Q: What does PBE give for monoclinic Ge3CoAs3 in P2_1?
A: The magnetization M is 0.0 Bohr magnetons per atom.

Task: estimate the PBE+D2 result for fcc Fe in Fm-3m (remark: doubtful).
Answer: magnetization M 0.4 Bohr magnetons per atom
As measured, Fe (fcc, Fm-3m) has a saturation moment per atom of 2.5 μB (film, metastable fcc, epitaxial, high-spin, lattice constant 3.65 A).

Task: estimate the revTPSS result for orthorhombic VHfO4 in Pmn2_1.
Answer: magnetization M 0.2 Bohr magnetons per atom

Task: estimate the PBE+U result for trigonal Fe2Sr3TeO9 in P-3m1.
Answer: magnetization M 0.0 Bohr magnetons per atom

Task: estimate the HSE06 result for a two-dimensional crystal of CrVBr6 (keeping the VCrCl6 lattice).
Answer: magnetization M 0.6 Bohr magnetons per atom

Q: What does PBE give for cubic RuFe in Pm-3m (biaxial ε∥ = +1%, (001) plane)?
A: The magnetization M is 0.0 Bohr magnetons per atom.

Task: estimate the RPBE result for rhombohedral Sn2Cu3Co3 in R3m (keeping the Co3Au3Sn2 lattice).
Answer: magnetization M 0.5 Bohr magnetons per atom

Q: What does WC give for tetragonal Ru2SrBaO6 in P4/mmm (biaxial ε∥ = -1.5%, (001) plane) (remark: doubtful)?
A: The magnetization M is 0.4 Bohr magnetons per atom.

Task: estimate the PBEsol result for TaRu2Co3 in P3m1.
Answer: magnetization M 0.5 Bohr magnetons per atom

Task: estimate the r2SCAN result for MoMn3Ge4 in R3.
Answer: magnetization M 1.0 Bohr magnetons per atom

Q: What does WC give for orthorhombic CoFeB2 in Pmc2_1?
A: The magnetization M is 0.2 Bohr magnetons per atom.

Q: What does r2SCAN give for trigonal ordered VS0.5Se1.5 in P3m1?
A: The magnetization M is 0.3 Bohr magnetons per atom.

Task: estimate the vdW-DF result for rhombohedral Ni3ZnO4 in R-3m.
Answer: magnetization M 0.0 Bohr magnetons per atom

Task: estimate the PBEsol result for orthorhombic Ti2VHfO8 in Cmm2.
Answer: magnetization M 0.1 Bohr magnetons per atom

Q: What does WC give for tetragonal Cr2HfN3 in I4/mmm?
A: The magnetization M is 0.9 Bohr magnetons per atom.

Task: estimate the PBEsol result for rhombohedral Ni3PtCo3 in R3m (uniaxial strain ∥ [0001]: -1%).
Answer: magnetization M 1.0 Bohr magnetons per atom

Q: What does PBE+D3(BJ) give for hexagonal WVMo2S8 in P-6m2?
A: The magnetization M is 0.1 Bohr magnetons per atom.

Task: estimate the PBEsol result for tetragonal CoFe2Ni in I4/mmm.
Answer: magnetization M 1.8 Bohr magnetons per atom

Task: estimate the WC result for orthorhombic RuCrAs2 in Pmc2_1.
Answer: magnetization M 0.6 Bohr magnetons per atom

Q: What does r2SCAN give for tetragonal RhFeAgF6 in P4_2nm?
A: The magnetization M is 0.4 Bohr magnetons per atom.

Task: estimate the PBE+U result for VCrO2F2 in C2/c.
Answer: magnetization M 0.8 Bohr magnetons per atom

Q: What does RPBE give for L12 PdFe3 (pressure: 3 GPa, input structure: P4/mmm)?
A: The magnetization M is 2.1 Bohr magnetons per atom.

Task: estimate the PBEsol result for tetragonal ScFeLa2O6 in P4/mmm.
Answer: magnetization M 0.2 Bohr magnetons per atom

Q: What does mBJ give for ilmenite-type SnMnO3 (+3% (0001) biaxial strain, out-of-plane dimension fixed)?
A: The magnetization M is 0.0 Bohr magnetons per atom.